DFT results

We ran DFT (r2SCAN) on orthorhombic Y2CuAu (Amm2, no. 38) and found that its permittivity at 633 nm (ε1) is -9.8 and its permittivity at 633 nm (ε2) is 12.

When tetragonal LaRuSi3 (I4mm, no. 107) is calculated with DFT (r2SCAN), the bulk modulus is 120 GPa.

When tetragonal Sr19Ca (P4/mmm, no. 123) is calculated with DFT (r2SCAN), the mean Bader basin volume (Sr) is 55.2 Å³ and the mean Bader basin volume (Ca) is 79.2 Å³.

When tetragonal Na2CuPS4 (I-4, no. 82) is calculated with DFT (r2SCAN), the electron density of states mass is 4.5 m_e, the effective density of conduction states at 300 K is 2.4e+20 per cm³, the distance to the next conduction band is 0.39 eV, the hole mass is 3.7 m_e, the hole density of states mass is 8.7 m_e and the effective density of valence states at 300 K is 6.4e+20 per cm³.

When tetragonal YPd2Cu (I4/mmm, no. 139) is calculated with DFT (r2SCAN), the mean Bader basin volume (Y) is 13.4 Å³, the mean Bader basin volume (Pd) is 19.7 Å³ and the mean Bader basin volume (Cu) is 14.8 Å³.

We ran DFT (r2SCAN) on orthorhombic YPtAl (Pnma, no. 62) and found that its absorption of a small sphere in water (400 to 700 nm) is 20 μm²/μm³ and its absorption of a small sphere in water (700 to 1350 nm) is 5.5 μm²/μm³.

When triclinic Hg(PF6)I (P1, no. 1) is calculated with r2SCAN+rVV10, the field gradient Vzz (P) is -0.70 ×10²¹ V/m², the field gradient's asymmetry (P) is 0.20, the field gradient Vzz (I) is -75.8 ×10²¹ V/m², the field gradient's asymmetry (I) is 0.87, the quadrupole coupling size (I) is 1261 MHz and the highest NQR line (I) is 341 MHz.

We ran DFT (r2SCAN) on orthorhombic Ba2Fe4CP3 (Amm2, no. 38) and found that its plasma frequency is 1.45 eV, its rms Fermi velocity is 2.10 ×10⁵ m/s, its resistivity times mean free path is 53.4 ×10⁻¹⁶ Ω m², its lowest plasma frequency is 0.92 eV, its highest plasma frequency is 2.10 eV and its resistivity times mean free path along best axis is 26.2 ×10⁻¹⁶ Ω m².

When CsCl-type YZn is calculated with DFT (r2SCAN), the absorption of a small sphere in water (400 to 700 nm) is 16 μm²/μm³ and the absorption of a small sphere in water (700 to 1350 nm) is 6.6 μm²/μm³.

We ran DFT (r2SCAN) on rhombohedral Li2CaCu2As2 (R-3m, no. 166) and found that its nearest neighbours (Cu–As) is 2.40 Å, its nearest neighbours (Li–Cu) is 2.65 Å and its nearest neighbours (Ca–As) is 3.11 Å.

We ran hybrid DFT (HSE06) on SrRuO4 (I41/a) and found that its calculated least direct gap is 2.22 eV.

We ran DFT (r2SCAN) on cubic VCrMnAl (F-43m, no. 216) and found that its volume is 13.1 Å³ per atom.

We ran DFT (r2SCAN) on Heusler Ni2TaGa and found that its wavelength (dip in reflectance) is 700 nm and its reflectance (dip in reflectance) is 36 %.

We ran DFT (r2SCAN) on Nb2AuC (R-3m) and found that its interband ε2 (0.5 eV) is 25, its interband ε2 (0.75 eV) is 41, its interband ε2 (1 eV) is 34, its interband ε2 (1.25 eV) is 33, its interband ε2 (1.5 eV) is 26 and its interband ε2 (2 eV) is 16.

We ran r2SCAN+rVV10 on Ti2Te3Se (Pm) and found that its mean interband ε2 from 800 to 2500 nm is 22.

We ran DFT (r2SCAN) on tetragonal CrNi9Ge2 (P4/mmm, no. 123) and found that its volume is 11.0 Å³ per atom.

When orthorhombic CaNiSi2 (Cmcm, no. 63) is calculated with DFT (r2SCAN), the resistivity times mean free path along worst axis is 20.3 ×10⁻¹⁶ Ω m².

We ran DFT (r2SCAN) on orthorhombic Sm3Os (Pnma, no. 62) and found that its states at the Fermi level per eV per atom of its element (Sm 5d) is 0.74 and its states at the Fermi level per eV per atom of its element (Os 5d) is 0.33.

We ran DFT (r2SCAN) on hexagonal ZnSc3N2 (P63/mmc, no. 194) and found that its absorption of a small sphere in water (400 to 700 nm) is 26 μm²/μm³ and its absorption of a small sphere in water (700 to 1350 nm) is 8.7 μm²/μm³.

We ran DFT (r2SCAN) on orthorhombic Rh2Sb (Pnma, no. 62) and found that its electrons per atom (filled shells, Rh 4d) is 8.5, its band centre from the Fermi level (filled shells, Rh 4d) is -2.51 eV, its electrons per atom (filled shells, Sb 5s) is 1.5, its band centre from the Fermi level (filled shells, Sb 5s) is -10.83 eV, its electrons per atom (filled shells, Sb 5p) is 3.1 and its band centre from the Fermi level (filled shells, Sb 5p) is -4.90 eV.

When tetragonal Ni2CuAl3 (P4/mmm, no. 123) is calculated with DFT (r2SCAN), the reflectance (450 nm) is 50 %, the reflectance (550 nm) is 58 %, the reflectance (633 nm) is 48 % and the reflectance (650 nm) is 46 %.

We ran r2SCAN+rVV10 on C14H10Au2CuN6 (P21/c) and found that its density is 2.97 g/cm³.

We ran DFT (r2SCAN) on tetragonal Y2PdPt3Al4 (P-4m2, no. 115) and found that its interband ε2 (0.5 eV) is 74, its interband ε2 (0.75 eV) is 56, its interband ε2 (1 eV) is 35, its interband ε2 (1.25 eV) is 25, its interband ε2 (1.5 eV) is 19 and its interband ε2 (2 eV) is 13.

When Hf3InC2 MAX phase is calculated with DFT (r2SCAN), the states at Fermi level with spin-orbit coupling is 0.24 per eV per atom.